Ge2 S2 Se4 Zr1 [C2] / HSE06 (remark: doubtful: it includes the strain energy of another functional's geometry) / ΔHf -0.51 eV per atom